crystal & symmetry & system & theory & remark & result & measured \\
\hline
rhombohedral CdHgZn₂Te₄ & R3m & biaxial ε∥ = +2.25%, (0001) plane & GGA-PBEsol & - & strain energy per atom 7.462 meV/atom; average of the two in-plane principal stresses (tension taken as positive) 1.731 GPa & - \\
cubic SnC₇ & P4̄3m & - & HSE06@PBE & - & computed energy gap 2.40 eV & - \\
Sn2C & P-3m1 & - & DFT-LDA & - & DOS within ~0.2 eV of EF 0.547 states/eV per atom & - \\
In3Ga2AlSb6 & C222 & - & HSE06+D3(BJ)-ATM & - & computed lowest direct bandgap 0.657 eV & - \\
B2 MnHg & - & - & GGA-PBE & - & bulk elastic modulus 78 GPa & - \\
15R-SiC & R3m & +1.5% biaxial strain in the (0001) plane, other dimensions held & BLYP & - & hole eff. mass (directional harmonic avg.) 0.522 mₑ & unstrained SiC (α, hexagonal, P63mc): hole mass = 1 m_e \\
TiSiO4 & I-4 & - & r²SCAN & doubtful & conduction-band effective mass 4.15 mₑ & - \\
hexagonal ordered Cd₀.₅Hg₀.₅Te & P6̄m2 & 2 GPa & PET-OMAD-S (machine-learned potential) & - & V/N 31.4 Å³ per atom & - \\
orthorhombic PbTiCSn & Pmm2 & 3 GPa & GGA-PBEsol & doubtful & Fermi-surface average of vF 4.108 10⁵ m/s & - \\
Ta3VO10 & Pmm2 & - & PET-MAD-S 1.6 (machine-learned potential) & - & V/N 12.1 Å³ per atom & - \\
ZrSe3 & - & sheet & optB86b-vdW & - & conduction band minimum below the vacuum level 5.07 eV & - \\
orthorhombic In₂Ga₂P₃Sb & Cmm2 & - & GGA-PBE & - & V/N 26.0 Å³ per atom & - \\
CdI₂ & - & free-standing 2D crystal, under an in-plane biaxial strain of +4% & GGA-PBE & - & strain energy per atom 15.59 meV/atom; mean normal membrane stress (tension positive) 1.081 N/m & - \\
cubic Na₃OI & Pm3̄m & biaxial ε∥ = +1.2%, (001) plane & SevenNet-0 (machine-learned potential) & - & V/N 21.5 Å³ per atom & - \\
tetragonal SnSi₅Ge₆ & P4̄m2 & +1.12% shear, axes [110] and [001] & GGA-PBE & - & mean distance to the closest neighbouring atom 2.452 angstrom; shortest bond length from Sn to its first coordination sphere 2.607 angstrom; longest Sn–neighbour distance in the first coordination sphere 2.617 angstrom & - \\
ordered In₀.₅Ga₀.₅Se & - & free-standing 2D crystal & GGA-PBEsol & doubtful & conduction band minimum below the vacuum level 4.44 eV & - \\